Computed values

lone palladium adatom on suspended monolayer 1H-MoSe₂ with one Mo vacancy and its entire first Se coordination shell of six atoms also vacant by r2SCAN+rVV10 (remark: this method missed its lab check; includes a lasting relaxation of the sheet; the empty opening is metastable) -> depth of the deepest binding site below the free-atom energy (positive if bound) 5.43 eV, transition-state energy relative to the isolated atom, for passage through the sheet -4.67 eV, E_f at the lowest-energy site (μ_Pd = bulk Pd) -0.99 eV, transition-state energy for passing through the sheet, relative to bulk Pd -0.23 eV, energy of the lowest-energy site referenced to the adatom on the pristine sheet -2.94 eV, transition-state energy of through-layer migration, adatom on the pristine layer as reference -2.18 eV
reaction Mo(CH2CHCH2)Cp(CO)* → MoCp(CO)* + CH2CHCH2* on Mo(110) by RPBE//rev-vdW-DF2 -> energy barrier for the surface reaction from the adsorbed initial state 0.20 eV